Computed values

| crystal | symmetry | functional | shear modulus [GPa] | Young modulus [GPa] |
|---|---|---|---|---|
| tetragonal ordered Mg0.75Zn0.25Te | I-42m | r2SCAN meta-GGA | 16 | 41 |
| rhombohedral NiGeO3 | R-3 | r2SCAN+U | 106 | 273 |
| BaSiP2 | C2/c | r2SCAN meta-GGA | 34 | 84 |
| rhombohedral Li2Sn2Te3 | R-3m | r2SCAN meta-GGA | 22 | 55 |
| rhombohedral Pt8Zn | R-3 | r2SCAN meta-GGA | 64 | 176 |
| Tl2GeO3 | Cc | r2SCAN meta-GGA | 14 | 35 |
| rhombohedral Ba3V2O8 | R-3m | r2SCAN+U | 35 | 92 |
| tetragonal KGaS2 | I-42d | r2SCAN+rVV10 | 16 | 41 |
| trigonal Ba2H3(BH4) | P3m1 | r2SCAN+rVV10 | 21 | 52 |
| monoclinic Li2Fe2O3 | C2 | r2SCAN+U+rVV10 | 63 | 164 |
| orthorhombic Zr5CTe3 | Pnma | DFT (PBEsol) | 33 | 82 |
| monoclinic FeGa(AsO4)2 | C2 | r2SCAN+U | 17 | 37 |
| rhombohedral Tl2Zn3Mo6O16 | R-3m | r2SCAN meta-GGA | 36 | 88 |
| triclinic Nd6Mg3O2N2Se6F2 | P-1 | r2SCAN meta-GGA | 46 | 118 |
| triclinic Na12B3N7 | P1 | r2SCAN meta-GGA | 20 | 52 |
| orthorhombic CoVO4 | Cmcm | r2SCAN+U | 73 | 183 |